DFT results

r2SCAN+rVV10 run on Ra₄SiI₄ (C2/m, monoclinic) finished: calculated Eg^dir (with SOC) = 0.73 eV
r2SCAN+rVV10 run on RbTl(SeH)2 (I4/m) finished: calculated Eg^dir (with SOC) = 1.71 eV
r2SCAN run on Na3Tl3SnO8 (R-3m) finished: calculated Eg^dir (with SOC) = 1.30 eV
r2SCAN+rVV10 run on Tl₂Pb₃HfSe₆ (C2/m, monoclinic) finished: calculated Eg^dir (with SOC) = 0.84 eV